tetragonal BaZrN2(001) deposited on cubic NaBr(100), fit 2 was studied in r²SCAN+rVV10 with HSE06 band edges, where its band offset VBM(BaZrN2) − VBM(NaBr) equals 3.53 eV and its band offset CBM(BaZrN2) − CBM(NaBr) equals 0.178 eV.